Formula	Space group	Functional	Remark	Result
Ru2HfSb	P4/mmm	r2SCAN meta-GGA	-	colour CIELAB (L*) 75; colour CIELAB (a*) 1; colour CIELAB (b*) 0.00; colour CIELAB (C*) 1
In3BiSe	P21/m	r2SCAN+rVV10	-	band centre from the Fermi level (filled shells, Bi 6p) -2.83 eV; electrons per atom (filled shells, Se 4p) 4.5; band centre from the Fermi level (filled shells, Se 4p) -3.16 eV
PtZn2Al6	Immm	r2SCAN meta-GGA	-	interband ε2 (0.5 eV) 69; interband ε2 (0.75 eV) 29; interband ε2 (1 eV) 12; interband ε2 (1.25 eV) 9.1; interband ε2 (1.5 eV) 8.6; interband ε2 (2 eV) 12
Sc4Bi3Te	Cmmm	r2SCAN+rVV10	metallic, and in good metals electrons carry most of the heat	electronic thermal conductivity by Wiedemann Franz at 300 K (r2SCAN) 29 W/(m K); bulk over shear modulus 1.69; longitudinal sound speed 4.03 km/s; transverse sound speed 2.32 km/s; mean sound speed 2.58 km/s; Debye temperature 258 K; minimum lattice thermal conductivity 0.54 W/(m K)